First-principles data

Compound; Method; Result
TmIn3(100) on a CsF(100) substrate; r²SCAN+rVV10; "shortest distance across 2.11 Å; interface dipole 3.43 eV"
SiGe(110) on a cubic C(100) substrate; r²SCAN+rVV10; shortest distance across 1.89 Å
BaMg2As2(10-11) on a SiC(100) (F-43m) substrate, fit 2; r²SCAN+rVV10; "shortest distance across 2.10 Å; interface dipole -2.93 eV"
PdGe(011) on a trigonal GeO2(10-10) substrate; r²SCAN+rVV10; shortest distance across 1.75 Å